First-principles data

ordered Ga₀.₅Al₀.₅N (P3m1, No. 156), neutral Al-on-Ga antisite (site 1 of 2), 32-atom cell, chemical potentials of the pure elements by DFT-PBE -> E_f -1.9 eV
IrPtNiAl₃ (P4mm, No. 99), neutral Al vacancy (next to 6 Al, 4 Ir and 4 Ni), 24-atom cell, chemical potentials of the pure elements by PET-OMat-S (machine-learned potential) -> E_f 2.4 eV
HfTi₂N₃ (I4/mmm, No. 139), neutral N vacancy (next to 4 Hf and 2 Ti), 30-atom cell, chemical potentials of the pure elements by PET-OMAD-S (machine-learned potential) -> E_f 3.4 eV
ordered Sn₀.₁₂₅Si₀.₃₇₅Ge₀.₅ (P4̄3m, No. 215), neutral Sn vacancy, 32-atom cell, chemical potentials of the pure elements by TPSS (remark: doubtful: it includes the strain energy of another functional's geometry) -> E_f 2.2 eV
Hf₄Al₂CN (P3̄m1, No. 164), neutral Hf vacancy (next to 3 C), 32-atom cell, chemical potentials of the pure elements by DFT-PBEsol -> E_f 5.9 eV
cobalt aluminide (CoAl) (R3̄m, No. 166), neutral Al vacancy, 32-atom supercell, Co-rich conditions by DFT-PBEsol -> E_f 1.5 eV
TiSnS₃Te (P3m1, No. 156), neutral native Te interstitial, 24-atom cell, chemical potentials of the pure elements by PBE+D3(BJ) -> E_f 2.3 eV
Li6ZnCl8 (Fm-3m), neutral Zn-on-Li antisite, 30-atom cell, from the pure elements by PBEsol+D3 (remark: doubtful: it includes the strain energy of another functional's geometry) -> E_f 3.9 eV
Ga6PAs5 (P3m1), neutral As vacancy (site 5 of 5), 36-atom cell, from the pure elements by DFT-PBEsol -> E_f 3.0 eV
ordered ScGa₀.₅Al₀.₅O₃ (R3, No. 146), neutral Al vacancy, 40-atom cell, chemical potentials of the pure elements by MACE-MPA-0 (machine-learned potential) -> E_f 11.4 eV
ordered Ga₀.₈Al₀.₂As (Imm2, No. 44), neutral Ga-on-As antisite (next to 4 Ga), 30-atom cell, chemical potentials of the pure elements by DFT (LDA) (remark: doubtful: it includes the strain energy of another functional's geometry) -> E_f 1.9 eV
InGa₂Al₃N₆ (P3m1, No. 156), neutral Al-on-In antisite, 48-atom cell, chemical potentials of the pure elements by PET-OMat-S (machine-learned potential) -> E_f -3.6 eV
CoNi3Si8 (Pmmm), neutral Ni interstitial, 24-atom cell, from the pure elements by DFT-PBEsol -> E_f 0.6 eV
SnMoS4 (P-6m2), neutral S vacancy (next to 3 Mo), under +2.4% of biaxial strain in the (0001) plane, 24-atom cell, from the pure elements by rev-vdW-DF2 -> E_f 3.5 eV
PbCdSSe (R3m, No. 160), neutral Se-on-S antisite, 28-atom cell, chemical potentials of the pure elements by DFT-PBE -> E_f 0.0 eV
LiAg₂ (P2/m, No. 10), neutral Ag vacancy (next to 10 Ag and 2 Li), 24-atom supercell, Li-rich conditions by DFT-r2SCAN (remark: doubtful: it includes the strain energy of another functional's geometry) -> E_f 0.5 eV